{"compound": "AlN(10-10), with one NH2 on each top Al and one H on each top N", "system": "reaction N-H* + MoO2Cl2 → N-MoO2Cl* + HCl (first ligand exchange), 0.93 nm² cell", "method": "ωB97M-V//r2SCAN+rVV10", "remark": "r2SCAN+rVV10 missed its lab check on barriers; a lower path may exist", "Ea from the adsorbed state [eV]": 0.87, "relative energy of the transition state (zero = separated reactants) [eV]": -0.81, "reverse barrier from the adsorbed products [eV]": 0.56, "overall energy barrier including desorption (largest rise from any state to a later one) [eV]": 1.42}
{"compound": "gas-phase silylation Cu(dmap)2 + SiH4 → Cu(SiH3)(dmap) + Hdmap", "system": "Hdmap: 1-dimethylamino-2-propanol, dmap: 1-dimethylamino-2-propoxide", "method": "PW6B95-D3(BJ)//ωB97X-D3(BJ)", "remark": "not checked against measurements; the saddle lies below the separated products", "activation enthalpy at 298 K relative to the separated reactants on the doublet surface [kJ/mol]": 86.3}
{"compound": "gas-phase dissociative ionization e⁻ + SiCl(NMe2) → Si(NMe2) + Cl⁺ + 2 e⁻", "method": "B2GP-PLYP-D3(BJ)//ωB97X-D3(BJ)", "remark": "not checked against measurements", "thermodynamic threshold energy at 0 K [eV]": 17.34}
{"compound": "Si-N cleavage reaction in the SiN_x wet etch by aqueous H3PO4 (model cluster Si(NH2)(OH)2-NHSiH3)", "system": "associative pathway, 3 additional explicit waters, etchant concentration 1 mol/L", "method": "PBE0-D3(BJ)/SMD//B3LYP-D4", "remark": "this method missed its lab check; the change with temperature is unreliable; probably overstates the barrier, as another protonated group would leave first; ωB97M-V's Si-N barriers are far below those from measured etch rates", "log₁₀(k_TST/s⁻¹) per bond (80 °C, [etchant] = 1 M)": 8.3, "log₁₀(k_TST/s⁻¹) per bond (160 °C, [etchant] = 1 M)": 8.2}
{"compound": "wurtzite AlN with Dy on 4.17% of the cation sites", "system": "stress-free, one quasi-random Al46Dy2N48 cell, lowest unconstrained path found for polarization reversal in 48 formula units", "method": "r2SCAN+rVV10", "remark": "4f levels left out", "volume per cation site (TS) [Å³]": 21.69, "transition-state c/a ratio": 1.616, "theoretical bandgap (at the transition state) [eV]": 4.11}
{"compound": "(101) surface of α-cristobalite SiO2 with Si-CH3 groups at a coverage of 4.9 nm⁻²", "system": "N atom (in F2N; bonded to 2 F, and to C of the surface) of reacted NF3 (split into CH3F2N (with CH3 from the slab, with no bond to the surface) and F (on Si)), surface coverage 0.61 nm⁻²", "method": "r2SCAN+rVV10", "remark": "other products may be lower", "smallest bonded N–F distance [Å]": 1.41, "maximum N–F bond length [Å]": 1.43, "N–C bond length to the surface [Å]": 1.46, "vertical distance above the highest heavy atom of the adsorbate-free surface [Å]": 0.7}
{"compound": "amorphous InGaZnO_x (In/Ga/Zn molar ratio 4/1/1)", "system": "O atom (bonded to 2 In and 1 Ga at 1.83 to 2.21 Å), defect-free, melt-quenched sample 1", "method": "HSE06 on r2SCAN geometries", "remark": "such values missed their lab check; a learned potential made the glass", "¹⁷O quadrupolar coupling constant C_Q [MHz]": 5.11}
{"compound": "free-standing (110) film of 10 cation layers cut from zinc blende (F-43m) ZnO", "system": "Miller indices referred to a 4.5 × 4.5 × 4.5 Å cell, clean surface", "method": "LDA on r2SCAN+rVV10 geometries", "remark": "not checked against measurements", "surface energy γ (mean of both faces) [J/m2]": 1.20, "ΔE vs. bulk WZ (P63mc) [meV per cation]": 231.9, "energy of the crystal that it was cut from relative to the bulk wurtzite (P63mc) phase [meV per cation]": 13.2, "magnitude of the vacuum-level offset between the two faces [eV]": 0.00}
{"compound": "SiI3CH2CHCH2 adsorbed at the (011) face of PtSi with Si termination (axis convention b < a < c)", "method": "detailed balance with unit sticking on optB88-vdW//rev-vdW-DF2", "remark": "the same calculation in rev-vdW-DF2 missed its lab check on binding energies", "log10 of the desorption rate constant in s⁻¹ at 200 °C": -1.4, "log10 of the desorption rate constant in s⁻¹ at 300 °C": 2.3, "log10 of the desorption rate constant in s⁻¹ at 400 °C": 4.9}
{"compound": "gaseous TeCl(NHMe)", "method": "PBE0-D3(BJ)", "molecular dipole moment [D]": 2.43, "E_HOMO [eV]": -6.30, "theoretical HOMO-LUMO separation [eV]": 4.37, "ZPE [kJ/mol]": 145.6, "standard molar entropy at 298 K [J/(mol K)]": 345, "harmonic IR peak position of the most intense band [cm-1]": 530}
{"compound": "SiH2F adsorbate on NbSi2(10-12), Si-terminated", "method": "r2SCAN+rVV10//rev-vdW-DF2", "remark": "the same calculation in rev-vdW-DF2 missed its lab check", "formation energy E_f with respect to gaseous HF, SiH4 and H2 [eV]": -2.11}
{"compound": "an N dangling bond (backed by two Ga and one Al) near the interface of Si3N4 on the polar faces of Al0.25Ga0.75N", "system": "0.9 Å into the Al0.25Ga0.75N from interface 2, the N face, (000-1), of Al0.25Ga0.75N against Si3N4, total charge 0, reaction: N• + H2 → N-H + H", "method": "LC-ωPBE", "remark": "one path at one site in one model; the released atom ends up bonded, not free; an end point may not be fully relaxed; more than one step, with one saddle converged; not checked against measurements", "forward activation energy [eV]": 0.37}
{"compound": "clean TiN(100)", "system": "reaction Ru(dmbd)(CO)3 → Ru(dmbd)(CO)2* + CO* (Ru(dmbd)(CO)3 = tricarbonyl(2,3-dimethylbutadiene)ruthenium) at a full inhibitor layer of trimethoxy(propyl)silane (bound by Si(nPr)(OMe)3 → SiC5H13O2* + CH3O*; 1.7 per nm²), 1.78 nm² surface unit cell, gas-phase pressure of 10 Pa", "method": "transition-state theory on rev-vdW-DF2//r2SCAN+rVV10", "remark": "not checked against measurements; an unconfirmed saddle; its electronic state is in doubt; with estimated vibrations", "Arrhenius Ea of the reaction from the adsorbed state at 250 °C [eV]": 1.57, "log10 of the rate constant from the adsorbed state in s⁻¹ at 250 °C": -3.4, "log10 of the forward rate per site in s⁻¹ at 250 °C, ignoring the reverse reaction": -14.0}
{"compound": "c-C5* → CCCCC* step on the Ir (111) facet", "system": "ring-C5: a ring of bare carbon atoms", "method": "r2SCAN+rVV10//rev-vdW-DF2", "remark": "the same calculation in rev-vdW-DF2 missed its lab check", "reaction barrier measured from the adsorbed reactant [eV]": 0.19}
{"compound": "(110)-oriented surface of orthorhombic Pca21 HfO2", "system": "polar axis c, with water at a chemical potential of -1.0 eV from a free molecule's energy at 0 K, lowest termination found", "method": "r2SCAN+rVV10", "remark": "not checked against measurements", "water coverage [H2O per nm²]": 8.2}
{"compound": "Si", "system": "Ti at an interstitial site (Ti_i)", "method": "HSE", "remark": "a lower state may be missing; this method missed its lab check on levels", "E_ZPL (hole capture, initial charge 0) [eV]": 0.96, "structural relaxation energy after a defect of charge 0 captures a hole [eV]": 0.05, "luminescence peak if a centre of charge 0 captures a hole radiatively [eV]": 0.91, "luminescence band width at 300 K for capture of a hole by the defect with charge 0 [eV]": 0.12}
{"compound": "GaN", "system": "H at an interstitial site neighboring a Ge dopant on a Ga site (H_i–Ge_Ga), M_tot = 0 μ_B at q = +2, M_tot = 1 μ_B at q = +1, metastable state at q = +2", "method": "r2SCAN + one-dimensional multiphonon theory with HSE06 coupling", "remark": "one charge is never the lowest (negative U); the pair isn't bound at some charges; from an extrapolated curve; such values missed their lab check badly, and real capture can be far faster", "σn(T = 300 K) for direct multiphonon capture of an electron at a defect of charge +2 [cm²]": 1.4e-14}
{"compound": "aqueous [AsCl2(OH)]", "system": "trigonal pyramidal, singlet", "method": "ωB97M-V/SMD//B3LYP-D4 with no outer waters", "smallest WBI between As and a bonded Cl atom": 0.82, "max. WBI(As–Cl)": 0.88, "As–OH Wiberg bond index": 0.86}
{"compound": "Ru", "space_group": "P63/mmc", "system": "Br trapped at a vacancy, Br next to 12 Ru", "method": "RPBE on rescaled r2SCAN geometries", "remark": "not checked against measurements; the small cell strains the interstitial, raising its energy", "binding energy of interstitial bromine to the vacancy excluding ZPE (positive for attraction) [eV]": 7.82, "zero-point-corrected vacancy binding energy E_bind of interstitial Br (ZPE from r2SCAN, positive when binding is favorable) [eV]": 7.86}
{"compound": "loss of H⁻ from GaH2Br on gas-phase electron attachment to leave neutral GaHBr", "method": "CCSD(T)//ωB97X-D3(BJ)", "remark": "not checked against measurements", "thermodynamic threshold energy at 0 K [eV]": 2.60}
{"compound": "reaction W((CH3)3CN)* + O* → W(CH3C(CH2)(CH3)N)* + OH* on W(110)", "method": "RPBE//rev-vdW-DF2", "remark": "a bond is so stretched that an adsorbate may be little more than its pieces; a ligand is bound by another atom than usual; the barrier may be far too high, as the path may not begin at the reactant's lowest pose", "activation energy relative to the separately adsorbed reactants [eV]": 2.24}
{"compound": "gas-phase reaction [LaBr3]2 → 2 LaBr3", "method": "a collision-limit estimate on CCSD(T)//PBE0-D3(BJ)", "remark": "not checked against measurements", "log10 of an upper bound on the high-pressure rate constant in s⁻¹ at 200 °C": -4.2, "log10 of an upper bound on the high-pressure rate constant in s⁻¹ at 300 °C": -0.2, "log10 of an upper bound on the high-pressure rate constant in s⁻¹ at 400 °C": 2.7}
{"compound": "gas-phase dissociative ionization e⁻ + AlCl2(NEtMe) → AlCl2 + NEtMe⁺ (rearranged) + 2 e⁻", "method": "CCSD(T)//ωB97X-D3(BJ)", "remark": "not checked against measurements", "thermodynamic threshold energy at 0 K [eV]": 9.28}
{"compound": "Si–N bond-breaking reaction between H2PO4⁻ and a cluster mimicking silicon nitride (Si(OH)3-N(SiH3)2) under aqueous conditions", "system": "associative pathway, 3 additional explicit waters, etchant concentration 1 mol/L", "method": "PBE0-D3(BJ)/SMD//B3LYP-D4", "remark": "this method missed its lab check; ωB97M-V's Si-N barriers are far below those from measured etch rates", "Gibbs energy of activation at 25 °C taken as the largest increase from the reactants or any preceding minimum [kJ/mol]": 62.1, "log₁₀(k_TST/s⁻¹) per bond (25 °C, [etchant] = 1 M)": 1.9}